formula & space group & method & remark & result \\
\hline
Sn₂Te₃ & R3̄m & Boltzmann equation in the hybrid HSE06+D3 & without scattering by electrons; metallic, and in good metals electrons carry most of the heat; the lattice part leaves out scattering by electrons, so may be too high & lattice thermal conductivity anisotropy ratio κ_max/κ_min at 300 K (BTE, HSE06) 1.47; HSE06 Boltzmann-transport lattice thermal conductivity κ_l along the poorest-conducting direction at 300 K 1.82 W/(m K); orientation-averaged phonon thermal conductivity at 300 K calculated with the HSE06 hybrid functional 2.39 W/(m K) \\
Y₂SnSe & I4₁/amd & Boltzmann equation in the hybrid HSE06 & without scattering by electrons; metallic, and in good metals electrons carry most of the heat; the lattice part leaves out scattering by electrons, so may be too high & lattice thermal conductivity anisotropy ratio κ_max/κ_min at 300 K (BTE, HSE06) 1.75; HSE06 Boltzmann-transport lattice thermal conductivity κ_l along the poorest-conducting direction at 300 K 7.42 W/(m K); orientation-averaged phonon thermal conductivity at 300 K calculated with the HSE06 hybrid functional 11.1 W/(m K) \\
ScMo₂O₆ & P2₁ & Boltzmann equation in the hybrid HSE06 & without scattering by spins & lattice thermal conductivity anisotropy ratio κ_max/κ_min at 300 K (BTE, HSE06) 1.23; HSE06 Boltzmann-transport lattice thermal conductivity κ_l along the poorest-conducting direction at 300 K 8.69 W/(m K); orientation-averaged phonon thermal conductivity at 300 K calculated with the HSE06 hybrid functional 9.61 W/(m K) \\
MgZn7O8 & P3m1 & Boltzmann equation in the hybrid HSE06 & - & lattice thermal conductivity anisotropy ratio κ_max/κ_min at 300 K (BTE, HSE06) 1.12; HSE06 Boltzmann-transport lattice thermal conductivity κ_l along the poorest-conducting direction at 300 K 33.26 W/(m K); average phonon linewidth-to-frequency ratio at 300 K from the Boltzmann transport equation with HSE06 0.90 %; orientation-averaged phonon thermal conductivity at 300 K calculated with the HSE06 hybrid functional 34.6 W/(m K) \\
Ga5P3Te3 & Pmm2 & Boltzmann equation in the hybrid HSE06 & k-mesh untested & lattice thermal conductivity anisotropy ratio κ_max/κ_min at 300 K (BTE, HSE06) 3.19; HSE06 Boltzmann-transport lattice thermal conductivity κ_l along the poorest-conducting direction at 300 K 3.32 W/(m K); HSE06-BTE ⟨κ_l⟩ at 300 K 5.91 W/(m K); HSE06 mean lattice thermal conductivity κ_lat at 300 K including boundary scattering in 20 nm grains 2.23 W/(m K) \\
Sc₃CrO₆ & R3̄ & Boltzmann equation in the hybrid HSE06 & without scattering by spins & lattice thermal conductivity anisotropy ratio κ_max/κ_min at 300 K (BTE, HSE06) 1.12; HSE06 lattice thermal conductivity along the least conductive direction at 300 K 17.58 W/(m K); HSE06-BTE ⟨κ_l⟩ at 300 K 18.96 W/(m K) \\
ScInTe3 & Cmc21 & Boltzmann equation in the hybrid HSE06+D3 & relaxed again to a b axis 6% shorter than its try's & lattice thermal conductivity anisotropy ratio κ_max/κ_min at 300 K (BTE, HSE06) 4.49; relative coherence contribution to the lattice thermal conductivity at 300 K (BTE, HSE06) 2.54 %; average phonon linewidth-to-frequency ratio at 300 K from the Boltzmann transport equation with HSE06 1.55 %; HSE06 lattice thermal conductivity along the least conductive direction at 300 K 0.89 W/(m K); HSE06-BTE ⟨κ_l⟩ at 300 K 2.50 W/(m K) \\
CrSnAsO₆ & P4₂nm & Boltzmann equation in the hybrid HSE06 & without scattering by spins & lattice thermal conductivity anisotropy ratio κ_max/κ_min at 300 K (BTE, HSE06) 1.19; HSE06 Boltzmann-transport lattice thermal conductivity κ_l along the poorest-conducting direction at 300 K 27.69 W/(m K); orientation-averaged phonon thermal conductivity at 300 K calculated with the HSE06 hybrid functional 29.48 W/(m K) \\
spinel MnFe₂O₄ & - & Boltzmann equation in the hybrid HSE06 & without scattering by spins & lattice thermal conductivity anisotropy ratio κ_max/κ_min at 300 K (BTE, HSE06) 1.00; HSE06 Boltzmann-transport lattice thermal conductivity κ_l along the poorest-conducting direction at 300 K 14.88 W/(m K); orientation-averaged phonon thermal conductivity at 300 K calculated with the HSE06 hybrid functional 14.88 W/(m K) \\
Sc₇In₃N₂ & Cmmm & Boltzmann equation in the hybrid HSE06 & without scattering by electrons; metallic, and in good metals electrons carry most of the heat; the lattice part leaves out scattering by electrons, so may be too high & lattice thermal conductivity anisotropy ratio κ_max/κ_min at 300 K (BTE, HSE06) 2.10; HSE06 Boltzmann-transport lattice thermal conductivity κ_l along the poorest-conducting direction at 300 K 4.46 W/(m K); HSE06-BTE ⟨κ_l⟩ at 300 K 7.60 W/(m K) \\
BiNiIO₆ & P3̄1c & Boltzmann equation in the hybrid HSE06 & without scattering by spins & lattice thermal conductivity anisotropy ratio κ_max/κ_min at 300 K (BTE, HSE06) 1.16; HSE06 Boltzmann-transport lattice thermal conductivity κ_l along the poorest-conducting direction at 300 K 3.72 W/(m K); orientation-averaged phonon thermal conductivity at 300 K calculated with the HSE06 hybrid functional 4.12 W/(m K) \\
MgCoGe₂O₆ & C2/c & Boltzmann equation in the hybrid HSE06 & without scattering by spins & lattice thermal conductivity anisotropy ratio κ_max/κ_min at 300 K (BTE, HSE06) 1.82; HSE06 Boltzmann-transport lattice thermal conductivity κ_l along the poorest-conducting direction at 300 K 7.28 W/(m K); orientation-averaged phonon thermal conductivity at 300 K calculated with the HSE06 hybrid functional 9.46 W/(m K) \\
stannite-type Cu₂ZnSiTe₄ & - & Boltzmann equation in the hybrid HSE06 & - & lattice thermal conductivity anisotropy ratio κ_max/κ_min at 300 K (BTE, HSE06) 1.27; HSE06 Boltzmann-transport lattice thermal conductivity κ_l along the poorest-conducting direction at 300 K 6.10 W/(m K); HSE06 average phonon linewidth-to-frequency ratio at 300 K 1.1 %; HSE06-BTE ⟨κ_l⟩ at 300 K 7.20 W/(m K) \\
SrCrF₄ & I4/mcm & Boltzmann equation in the hybrid HSE06 & without scattering by spins & lattice thermal conductivity anisotropy ratio κ_max/κ_min at 300 K (BTE, HSE06) 1.13; HSE06 Boltzmann-transport lattice thermal conductivity κ_l along the poorest-conducting direction at 300 K 3.46 W/(m K); orientation-averaged phonon thermal conductivity at 300 K calculated with the HSE06 hybrid functional 3.61 W/(m K) \\
zincblende GeSi & - & Boltzmann equation in the hybrid HSE06 & - & lattice thermal conductivity anisotropy ratio κ_max/κ_min at 300 K (BTE, HSE06) 1.00; HSE06 Boltzmann-transport lattice thermal conductivity κ_l along the poorest-conducting direction at 300 K 136.17 W/(m K); HSE06 average phonon linewidth-to-frequency ratio at 300 K 0.1 %; HSE06-BTE ⟨κ_l⟩ at 300 K 136.17 W/(m K) \\
V(PO4)F & C2/c & Boltzmann equation in the hybrid HSE06 & without scattering by spins & lattice thermal conductivity anisotropy ratio κ_max/κ_min at 300 K (BTE, HSE06) 2.36; HSE06 Boltzmann-transport lattice thermal conductivity κ_l along the poorest-conducting direction at 300 K 5.29 W/(m K); HSE06-BTE ⟨κ_l⟩ at 300 K 9.02 W/(m K); HSE06 mean lattice thermal conductivity κ_lat at 300 K including boundary scattering in 50 nm grains 5.5 W/(m K) \\